Computed values

When SrLaZn₁₀ (space group Pmmm, orthorhombic) is calculated with r2SCAN, the volume is 18.0 A^3/atom.

When Ge2Se3 (space group P-3m1) is calculated with rev-vdW-DF2, the ΔEf is -0.21 eV atom⁻¹.